Calculations on MgPb2S2Se [P-3m1] with GGA-PBEsol yield a shear modulus (Hill average) of 30.77 GPa, a Young's modulus (Hill average) of 79.26 GPa, an elastic constant C11 of 94.09 GPa, an elastic constant C12 of 41.47 GPa and an elastic constant C13 of 47.74 GPa.

Calculations on Ta4NbW5 [P4/mmm] with PET-MAD-S 1.6 (machine-learned potential) yield a shear modulus (Hill average) of 58.11 GPa, a Young's modulus (Hill average) of 157.5 GPa, an elastic constant C11 of 247.9 GPa, an elastic constant C12 of 146.8 GPa, an elastic constant C13 of 147.4 GPa and an elastic constant C33 of 247.6 GPa.